DFT results

crystal; space group; system; method; remark; result; experiment
hexagonal HfNb2AlC2; P6_3/mmc, hexagonal; neutral hafnium vacancy, 48-atom host supercell, chemical potentials taken from the elemental phases; N12; doubtful: it includes the strain energy of another functional's geometry; energy of formation 6.97 eV; -
tetragonal Pd5PtAl2; I4/mmm, tetragonal; -; MACE-MPA-0 (machine-learned potential); -; atomic volume 15.1 Å³ per atom; -
tetragonal In2PSb; I-42d, tetragonal; -; r2SCAN; -; atomic volume 30.1 Å³ per atom; -
HfTi2O; Cmmm; (100) surface, 11.4 Å film; r²SCAN+D3(BJ); -; theoretical electronic band gap 0.00 eV; -
orthorhombic Hf3Zr2MnGaSb2; Amm2, orthorhombic; -; r2SCAN; -; "DOS near E_F (about ±0.4 eV) 0.494 states/eV per atom; near-E_F spin polarization 9.29 %; polycrystalline shear modulus in the Voigt-Reuss-Hill approximation 50.32 GPa; isotropic Young's modulus in the Voigt–Reuss–Hill (VRH) scheme 130.5 GPa; highest Gamma-point phonon wavenumber of the calculated cell 273.4 cm-1; maximum local spin moment 4.207 Bohr magnetons"; -
orthorhombic HfTi3Ni2Si4; Amm2, orthorhombic; -; PBEsol; -; "DOS near E_F (about ±0.4 eV) 0.539 states/eV per atom; polycrystalline shear modulus in the Voigt-Reuss-Hill approximation 106.9 GPa; isotropic Young's modulus in the Voigt–Reuss–Hill (VRH) scheme 265.5 GPa; highest Gamma-point phonon wavenumber of the calculated cell 487.8 cm-1; Ti2NiSi2–Hf2NiSi2 mixing energy (P4/mbm endmembers as reference) 1.805 meV atom⁻¹; ν_H 0.242"; -
fluorite-type plutonium dihydride; -; -; r2SCAN; not the ground state; "DOS near E_F (about ±0.4 eV) 1.040 states/eV per atom; near-E_F spin polarization 80.04 %; maximum local spin moment 5.295 Bohr magnetons"; -
rhombohedral GaAlBi2; R3m, rhombohedral; neutral bismuth vacancy (next to 3 Al and 1 Ga), 28-atom host supercell, chemical potentials taken from the elemental phases; PET-MAD-S 1.6 (machine-learned potential); -; energy of formation 2.67 eV; -
monoclinic Pb4SnSTe4(010) slab; Cm, monoclinic; 9.1-Å-thick slab; HSE06; -; electron affinity χ 3.63 eV; -
MnCu2Zn6; C2/m; (001) surface, 11.3 Å film; r2SCAN; not the ground state; "mean NN distance 2.593 Å; film thickness (nucleus to nucleus) 9.538 Å; shortest nearest-neighbor distance 2.521 Å"; -
MnAuO3; P21/m; -; PBEsol; not the ground state; ΔH_f -0.88 eV/atom; -
orthorhombic Al5P3Sb2; Imm2, orthorhombic; -; PBEsol+D3(BJ); doubtful: it includes the strain energy of another functional's geometry; ΔH_f -0.28 eV/atom; -
monoclinic SrVO3(010) slab; P2_1/m, monoclinic; 5.9-Å-thick slab; PBEsol; -; ionization potential 2.83 eV; -
tetragonal Ru2IrCuAl2; P4/mmm, tetragonal; indium atom occupying a ruthenium lattice site, substituted fraction x = 1/8; r²SCAN-L; doubtful: it includes the strain energy of another functional's geometry; substitution energy E_sub 0.07 eV; -
Co5Ge3; P63/mcm; (10-11) surface, 5.6 Å film; PBEsol; -; E_surf 1.93 J m-2; -
tetragonal ZrPt6Cu; P4/mmm, tetragonal; neutral zirconium vacancy, calculated in a cell of 32 atoms; PBEsol; -; DOS near E_F (about ±0.4 eV) 0.859 states/eV per atom; -
hexagonal Zr2Ga(10-10) slab; P6_3/mmc, hexagonal; 4.2-Å-thick slab; PBEsol; -; DOS near E_F (about ±0.2 eV) 1.600 states/eV per atom; -
marcasite iron disulfide; Pnnm, orthorhombic; -; LDA; doubtful: it includes the strain energy of another functional's geometry; ΔH_f -0.88 eV/atom; formation enthalpy = -40.5 kcal/mol (marcasite, 298 K)
hexagonal SrGaSi(11-20) slab; P-6m2, hexagonal; 16.6-Å-thick slab; PBEsol; -; vacuum work function 3.79 eV; -
trigonal Mg3Y3Pt2Al; P31m, trigonal; hafnium atom occupying an yttrium lattice site, substituted fraction x = 1/9; MS-B86bl; -; DOS near E_F (about ±0.4 eV) 0.644 states/eV per atom; -
rhombohedral Mo2V3Co; R-3m, rhombohedral; -; PBEsol; -; atomic volume 13.2 Å³ per atom; -
orthorhombic potassium difluoroiodate(100) slab; Pca2_1, orthorhombic; 12.4-Å-thick slab; vdW-DF; -; electron affinity χ 1.75 eV; -
trigonal molybdenum mononitride; P3m1, trigonal; -; HISS; -; DOS near E_F (about ±0.4 eV) 0.442 states/eV per atom; -
monoclinic Cd3ZnSe2Te2; Pm, monoclinic; sulfur atom occupying a selenium lattice site (next to 3 Cd and 1 Zn), substituted fraction x = 1/8; DD-RSH-CAM; -; "theoretical largest gap near E_F 1.692 eV; theoretical energy gap between occupied and unoccupied states 1.692 eV"; -
hexagonal rubidium nickel tribromide(10-10) slab; P6_3/mmc, hexagonal; 6.3-Å-thick slab; HISS; not the ground state; theoretical electronic band gap 4.18 eV; -
tetragonal Zr4TiN5(110) slab; I4/m, tetragonal; 10.0-Å-thick slab; HSE06; -; theoretical electronic band gap 0.00 eV; -
tetragonal MgRh2Si; P4/mmm, tetragonal; zinc atom occupying a magnesium lattice site, substituted fraction x = 1/8; HSE06; -; DOS near E_F (about ±0.4 eV) 0.275 states/eV per atom; -
monoclinic Mo2WZrS6Te2; Cm, monoclinic; -; rVV10; -; atomic volume 21.6 Å³ per atom; -
tetragonal MoPt4(100) slab; I4/m, tetragonal; 15.5-Å-thick slab; r²SCAN+SOC; -; vacuum work function 5.24 eV; -
orthorhombic potassium cyanide(001) slab; Pmmn, orthorhombic; 21.1-Å-thick slab; N12-SX; -; ionization potential 7.41 eV; -
rhombohedral BaPdAg2(11-20) slab; R-3m, rhombohedral; 9.3-Å-thick slab; r2SCAN; -; DOS near E_F (about ±0.2 eV) 0.500 states/eV per atom; -
cubic yttrium hexaboride; Pm-3m, cubic; dysprosium atom occupying an yttrium lattice site, substituted fraction x = 1/8; PBEsol; -; "unit-cell edge length a 4.077 Å; average bond length at the dopant site (24 nearest neighbors) 2.996 Å; relative change in mean atomic volume 0.153 %"; -